DFT results

r²SCAN gives Ga<sub>6</sub>V<sub>2</sub>Zr<sub>3</sub> in Pmmn, #59 a formation enthalpy of -0.57 eV atom⁻¹.

r²SCAN gives IO<sub>8</sub>PaSc<sub>2</sub> in Cmmm, #65 a formation enthalpy of -2.72 eV atom⁻¹.

r²SCAN gives LaPd<sub>2</sub>Zn<sub>2</sub> in C2/m, #12 a formation enthalpy of -0.65 eV atom⁻¹.

r²SCAN+rVV10 gives DyIS in Pmmn, #59 a formation enthalpy of -2.08 eV atom⁻¹.

r²SCAN+U+rVV10 gives Br<sub>2</sub>F<sub>2</sub>FeTl<sub>2</sub> in C2/m, #12 a formation enthalpy of -1.59 eV atom⁻¹.

r²SCAN gives Ca4PdCu in C2/c a formation enthalpy of -0.26 eV atom⁻¹.

r²SCAN gives Ni<sub>3</sub>Si<sub>4</sub>Y<sub>2</sub>Zn in P-4m2, #115 a formation enthalpy of -0.79 eV atom⁻¹.

r²SCAN gives Hf<sub>2</sub>Mg<sub>2</sub>Zr in I4/mmm, #139 a formation enthalpy of 0.04 eV atom⁻¹.

r²SCAN gives FePt<sub>2</sub>W in Pmmm, #47 a formation enthalpy of -0.24 eV atom⁻¹.

r²SCAN gives rhombohedral NaMgGaS3O12 in R3c, rhombohedral a formation enthalpy of -1.86 eV atom⁻¹.

r²SCAN+U gives MnGa2O4 in Imma a formation enthalpy of -2.10 eV atom⁻¹.

r²SCAN gives B<sub>2</sub>GaRu<sub>5</sub>Sc<sub>2</sub> in P4/mbm, #127 a formation enthalpy of -0.61 eV atom⁻¹.